With r2SCAN, we obtain for Ti on a lattice site (TiRu) in ruthenium (P63/mmc, no. 194) (96-site supercell) a middle principal value of the elastic dipole tensor of 3.2 eV and a highest principal value of the elastic dipole tensor of 5.5 eV.